Calculated properties

crystal & symmetry & case & method & remark & E$_{form}$ [eV] \\
\hline
ZnGeP2 & P-4m2 & neutral P-on-Zn antisite, 32-atom cell, from the pure elements & GGA-PBE & doubtful: it includes the strain energy of another functional's geometry & 2.87 \\
ordered GaTe$_{0.5}$Se$_{0.5}$ & P$\bar{6}$m2 & Vac$_\text{Se}^{0}$, 32-atom supercell, referenced to the pure elements & PET-OMat-S+D3(BJ) (machine-learned potential) & - & 3.01 \\
WMo3S8 & P-6m2 & neutral Li interstitial, 48-atom cell, from the pure elements & LDA & doubtful: it includes the strain energy of another functional's geometry & -0.54 \\
ordered SnGe$_{0.5}$Si$_{1.5}$N$_{4}$ & Pm & Vac$_\text{N}^{0}$ (site 7 of 8), 28-atom supercell, referenced to the pure elements & PBE+D3(BJ) & doubtful: it includes the strain energy of another functional's geometry & 1.15 \\
InPbPt$_{5}$ & P4/mmm & Vac$_\text{In}^{0}$, 28-atom supercell, referenced to the pure elements & r²SCAN & doubtful: it includes the strain energy of another functional's geometry & 3.05 \\
Al$_{2}$LaO$_{6}$Y & R32 & Vac$_\text{Y}^{0}$, 40-atom supercell, referenced to the pure elements & PET-OMat-S+D3(BJ) (machine-learned potential) & - & 12.25 \\
Al$_{2}$Ga$_{2}$N$_{3}$P & P3m1 & N$_\text{P}^{0}$, 32-atom supercell, referenced to the pure elements & GGA-PBEsol & - & -2.31 \\
ordered MoS$_{0.25}$Se$_{1.75}$ & Pm & H$_\text{i}^{0}$, 24-atom supercell, referenced to the pure elements & rev-vdW-DF2 & - & 1.08 \\
AlAsGa$_{3}$N$_{3}$ & P3m1 & Vac$_\text{N}^{0}$ (site 3 of 3), 32-atom supercell, referenced to the pure elements & PET-MAD-S 1.6 (machine-learned potential) & - & 2.64 \\
Al4Se3S & Cm & neutral Al-on-S antisite, 32-atom cell, from the pure elements & LDA & doubtful: it includes the strain energy of another functional's geometry & 4.46 \\
ordered Ge$_{0.5}$Si$_{2}$Sn$_{0.5}$C$_{2}$ & Cm & C$_\text{i}^{0}$, 30-atom supercell, referenced to the pure elements & r²SCAN & - & 3.07 \\
ordered GaP$_{0.5}$As$_{0.5}$ & R3m & Ga$_\text{As}^{0}$ (site 2 of 2), 32-atom supercell, referenced to the pure elements & PET-MAD-S 1.6 (machine-learned potential) & - & 2.07 \\